{"compound": "CuBSSe", "space_group": "Cc", "method": "DFT-PBEsol", "average volume per atom [Å³/atom]": 15}
{"compound": "Pt3Rh", "space_group": "Pm-3m", "system": "under 2 GPa", "method": "DFT-r2SCAN", "average DOS within approximately ±0.2 eV of the Fermi level [states/eV per atom]": 1.725}
{"compound": "copper(I) dicyanamide", "space_group": "Cmcm", "system": "(001)-plane biaxial strain: -1%", "method": "TPSS", "theoretical bandgap energy [eV]": 2.5}
{"compound": "Ti2HgI2Br2", "space_group": "C2/m", "method": "DFT-r2SCAN", "remark": "doubtful: the gap is so narrow that the bands may be inverted", "effective mass of electrons [m_0]": 1.22}
{"compound": "Ce2N2Se", "space_group": "P-3m1", "system": "-3% (0001) biaxial strain, out-of-plane dimension fixed", "method": "r²SCAN+rVV10+SOC", "E_strain [meV/atom]": 32.97, "half-trace of the in-plane stress tensor (compression negative) [GPa]": -10.35}
{"compound": "BiPS", "space_group": "P1", "method": "r²SCAN+D3(BJ)", "remark": "doubtful: the cells may differ in a second way, such as a distortion that only some of them made, so their differences needn't come from the stated change", "theoretical bandgap energy [eV]": 0.7}
{"compound": "CaSc2ZrO6", "space_group": "R-3", "method": "DFT-PBEsol", "B_0 [GPa]": 108}
{"compound": "ordered Sr0.5Ca0.5ScPO", "space_group": "Pm", "method": "DFT-PBEsol", "theoretical bandgap energy [eV]": 1.4}
{"compound": "TiAlO3", "space_group": "R-3", "system": "+0.5% biaxial strain in the (0001) plane", "method": "DFT-r2SCAN", "out-of-plane strain normal to (0001) [%]": -0.371}
{"compound": "Nb4Li3", "space_group": "P6/mmm", "method": "MACE-MPA-0 (machine-learned potential)", "average volume per atom [Å³/atom]": 16}
{"compound": "Ag3As11", "space_group": "Cm", "method": "MACE-MPA-0 (machine-learned potential)", "average volume per atom [Å³/atom]": 26}
{"compound": "beta-molybdenum diboride", "system": "under 10 GPa", "method": "DFT-HSE06", "theoretical bandgap energy [eV]": 0.0, "experiment": "MoB2 (hexagonal, P6/mmm) at ambient pressure: band gap = 0 eV (metallic, no gap)"}
{"compound": "Cu4ZnAl", "space_group": "C2/m", "method": "DFT-r2SCAN", "remark": "doubtful: it relaxed to a cell whose proportions differ from the given one's by over 8%", "frequency of the lowest Γ-point optical mode (negative values denote imaginary frequencies) [cm-1]": 109.8}
{"compound": "KAlC2O6", "space_group": "R-3", "method": "DFT-PBEsol", "remark": "without LO-TO splitting", "ω_max(Γ) [cm-1]": 1441}
{"compound": "ordered In0.25Ga0.25Al0.5N", "space_group": "P-42m", "system": "(110)-plane biaxial strain: +1.6%", "method": "DFT-r2SCAN", "frequency of the lowest Γ-point optical mode (negative values denote imaginary frequencies) [cm-1]": 161.3, "mean phonon thermal conductivity κ_ph at a temperature of 300 K [W/(m·K)]": 79.36, "lattice contribution to the thermal conductivity normal to the c axis at room temperature [W/(m·K)]": 86.02, "c-axis κ_lat at room temperature [W/(m·K)]": 66.03, "mean phonon thermal conductivity κ_ph at room temperature, excluding phonon-isotope scattering [W/(m·K)]": 80.77}
{"compound": "Ba2RhVO6", "space_group": "Fm-3m", "method": "DFT-PBEsol", "B_0 [GPa]": 185}
{"compound": "BaPtTe", "space_group": "P-6m2", "method": "LDA (VWN)", "theoretical bandgap energy [eV]": 0.0}
{"compound": "CaCuGa3", "space_group": "F222", "method": "PBEsol+D3(BJ)", "average DOS within approximately ±0.4 eV of the Fermi level [states/eV per atom]": 0.329}
{"compound": "Tl2PtBr5F", "space_group": "I4mm", "method": "DFT-PBEsol", "frequency of the lowest Γ-point optical mode (negative values denote imaginary frequencies) [cm-1]": -32.20}
{"compound": "Rb3Cr3Te5S", "space_group": "Cm", "method": "PET-OMat-S (machine-learned potential)", "Voigt–Reuss–Hill shear modulus [GPa]": 18.05, "VRH-averaged elastic modulus E [GPa]": 46.06, "highest Γ-point phonon frequency of the simulation cell [cm-1]": 242.9, "energy of mixing ΔE_mix (reference states: RbCrS2 and RbCrTe2, both in space group R3m) [meV/atom]": 26.02, "ν_VRH": 0.276, "polycrystalline P-wave velocity [km s⁻¹]": 3.405}
{"compound": "orthorhombic lead(II) chloride", "method": "PET-OMAD-S (machine-learned potential)", "B_0 [GPa]": 25, "experiment": "bulk modulus = 28.94 GPa (orthorhombic, single crystal, 298 K, adiabatic, Hill average from single-crystal elastic constants, Brillouin scattering)"}
{"compound": "LaCoAl5", "space_group": "P4/mmm", "method": "DFT-HSE06", "frequency of the lowest Γ-point optical mode (negative values denote imaginary frequencies) [cm-1]": 135.8}
{"compound": "SrCuBr4", "space_group": "I4/mcm", "method": "DFT-HSE06", "heat of formation [eV per atom]": -1.4}
{"compound": "LaZrCo2Ga2", "space_group": "P-3m1", "method": "DFT-r2SCAN", "frequency of the lowest Γ-point optical mode (negative values denote imaginary frequencies) [cm-1]": 90.55}